Simulation summary

orthorhombic CoNiAlAs in Pmc21 / LDA / atomic volume: 13 Å³ per atom
monoclinic TiMo6 in C2/m / PBEsol / atomic volume: 15 Å³ per atom
tetragonal LaMnFeGe2 in I-4m2 / MACE-MPA-0 (machine-learned potential) / atomic volume: 18 Å³ per atom
monoclinic CsGeCl3 in P21/m / PET-OMat-S (machine-learned potential) / atomic volume: 38 Å³ per atom